DFT results

According to DFT-PBEsol, WMo4Al3 (space group I4/mcm) has a density of states within about 0.4 eV of the Fermi energy of 0.561 states/eV per atom.